DFT results

transition-state theory on r2SCAN+rVV10 gives Mo(C6H6)2 adsorbed on amorphous WO₃ with 4.1 OH/nm² (model of the native oxide on W) (supercell area 1.46 nm², p_gas = 10 Pa) (remark: not checked against measurements; a structure isn't fully relaxed; an electron probably moves on adsorption; may be too low, as electrons probably enter the slab's coarsely sampled conduction band; one patch of a glass that a learned potential made; the adsorbed molecule is an ion) a log10 θ_mol,eq (fractional, non-reactive) at 250 °C of -0.1.
transition-state theory on optB88-vdW//r2SCAN+rVV10 gives HfCl4 adsorbed on a full inhibitor layer of butanethiol (bound by BuSH → C4H9S* + ½ H2; 6.1 per nm²), less one molecule per cell, on bare cobalt(0001) (supercell area 1.47 nm², p_gas = 10 Pa) (remark: not checked against measurements; with estimated vibrations) a log10 θ_mol,eq (fractional, non-reactive) at 250 °C of -7.8.
transition-state theory on r2SCAN+rVV10 predicts that dicarbonyl(methylcyclopentadienyl)(nitrosyl)molybdenum adsorbed on TiN(111) covered by a complete O layer continuing the N sublattice, with H on one third of the O atoms (supercell area 0.93 nm², p_gas = 10 Pa) (remark: not checked against measurements) has a log10 θ_mol,eq (fractional, non-reactive) at 250 °C of -6.1.
transition-state theory on optB88-vdW//r2SCAN+rVV10 gives SiH3Cl adsorbed on Cl-terminated Si(100)-(2×1), one Cl per surface dimer atom (supercell area 1.18 nm², p_gas = 10 Pa) (remark: not checked against measurements) a log10 θ_mol,eq (fractional, non-reactive) at 250 °C of -8.7.
transition-state theory on rev-vdW-DF2//r2SCAN+rVV10 gives FC6H4NH2 adsorbed on bare copper(111) (supercell area 0.88 nm², p_gas = 10 Pa) (remark: this method missed its lab check on desorption) a log10 θ_mol,eq (fractional, non-reactive) at 250 °C of -5.7.
transition-state theory on r2SCAN+rVV10 gives dichlorobis(cyclopentadienyl)hafnium adsorbed on a full inhibitor layer of (dimethylamino)trimethylsilane (bound by SiMe3(NMe2) + H* → SiC3H9* + C2H7N; 2.5 per nm²), less one molecule per cell, on a-HfO₂ (6.7 OH/nm²) (supercell area 1.19 nm², p_gas = 10 Pa) (remark: not checked against measurements; one patch of a glass that a learned potential made; with estimated vibrations) a log10 θ_mol,eq (fractional, non-reactive) at 250 °C of -4.4.
transition-state theory on HSE06-D3(BJ)//r2SCAN+rVV10 predicts that W(CO)6 adsorbed on a full inhibitor layer of (dimethylamino)trimethylsilane (bound by SiMe3(NMe2) + H* → SiC3H9* + C2H7N; 2.7 per nm²) on a-Al₂O₃ (7.2 OH/nm²) (supercell area 1.11 nm², p_gas = 10 Pa) (remark: not checked against measurements; one patch of a glass that a learned potential made; the slab has a lower form; with estimated vibrations) has a log10 θ_mol,eq (fractional, non-reactive) at 250 °C of -6.5.
transition-state theory on ωB97M-V//r2SCAN+rVV10 gives MoO2Cl2 adsorbed on a full inhibitor layer of butylphosphonic acid (bound by BuPO3H2 + OH* → PC4H10O3* + H2O; 4.7 per nm²) on a-Ta₂O₅ (4.7 OH/nm²) (supercell area 1.27 nm², p_gas = 10 Pa) (remark: not checked against measurements; one patch of a glass that a learned potential made; the slab has a lower form; with estimated vibrations) a log10 θ_mol,eq (fractional, non-reactive) at 400 °C of -9.3.
transition-state theory on rev-vdW-DF2//r2SCAN+rVV10 predicts that (cyclopentadienyl)tris(dimethylamido)hafnium adsorbed on a full inhibitor layer of acetic acid (bound by AcOH → C2H3O2* + ½ H2; 7.6 per nm²), less one molecule per cell, on bare ruthenium(0001) (supercell area 1.57 nm², p_gas = 10 Pa) (remark: not checked against measurements; with estimated vibrations) has a log10 θ_mol,eq (fractional, non-reactive) at 250 °C of -10.9.
transition-state theory on HSE06-D3(BJ)//r2SCAN+rVV10 predicts that tricarbonyl(trimethylenemethane)ruthenium adsorbed on a full inhibitor layer of acetic acid (bound by AcOH + OH* → C2H3O2* + H2O; 0.7 per nm²) on amorphous SiO₂ with a methylated surface, used as a model of SiOCH, having 2.8 Si-CH₃ and 1.4 OH per square nanometer (supercell area 1.45 nm², p_gas = 10 Pa) (remark: not checked against measurements; one patch of a glass that a learned potential made; the slab may have a lower form; with estimated vibrations) has a log10 θ_mol,eq (fractional, non-reactive) at 250 °C of -8.8.
transition-state theory on r2SCAN+rVV10 predicts that (dimethylamino)trimethylsilane adsorbed on 4H-SiC(0001) with each outermost Si atom capped by a single OH (supercell area 0.98 nm², p_gas = 10 Pa) (remark: not checked against measurements; on the hexagonally stacked one of this polytype's two terraces) has a log10 θ_mol,eq (fractional, non-reactive) at 250 °C of -8.4.
transition-state theory on rev-vdW-DF2//r2SCAN+rVV10 predicts that MoCl5 adsorbed on amorphous MoO₃, OH coverage 4.1 nm⁻² (native MoOx model) (supercell area 1.46 nm², p_gas = 10 Pa) (remark: not checked against measurements; one patch of a glass that a learned potential made) has a log10 θ_mol,eq (fractional, non-reactive) at 250 °C of -4.6.
transition-state theory on optB88-vdW//r2SCAN+rVV10 predicts that MoOCl4 adsorbed on a full inhibitor layer of butanethiol (bound by BuSH → C4H9S* + ½ H2; 5.9 per nm²) on bare molybdenum(110) (supercell area 1.54 nm², p_gas = 10 Pa) (remark: not checked against measurements; each molecule is taken to wait as the bound ion; it binds more strongly between the inhibitors; the adsorbed precursor is ionized, so this holds only at about one per cell; with estimated vibrations) has a log10 θ_mol,eq (fractional, non-reactive) at 400 °C of -0.2.
transition-state theory on rev-vdW-DF2//r2SCAN+rVV10 predicts that tricarbonyl(trimethylenemethane)ruthenium adsorbed on a full inhibitor layer of pyridine (bound by pyridine → C5H4N* + ½ H2; 4.7 per nm²) on bare tungsten(110) (supercell area 1.48 nm², p_gas = 10 Pa) (remark: not checked against measurements; with estimated vibrations) has a log10 θ_mol,eq (fractional, non-reactive) at 250 °C of -10.6.
transition-state theory on HSE06-D3(BJ)//r2SCAN+rVV10 predicts that trimethylamine adsorbed on NH₂/NH-terminated amorphous Si₃N₄ (4.3 NH₂/nm², 4.3 NH/nm²) (supercell area 1.16 nm², p_gas = 10 Pa) (remark: not checked against measurements; one patch of a glass that a learned potential made; the slab has a lower form) has a log10 θ_mol,eq (fractional, non-reactive) at 250 °C of -6.5.
transition-state theory on HSE06-D3(BJ)//r2SCAN+rVV10 gives acetylacetone (enol) adsorbed on native cobalt oxide, modelled as wurtzite CoO(0001) with 5.7 bridging OH/nm² (supercell area 1.40 nm², p_gas = 10 Pa) (remark: not checked against measurements) a log10 θ_mol,eq (fractional, non-reactive) at 250 °C of -7.4.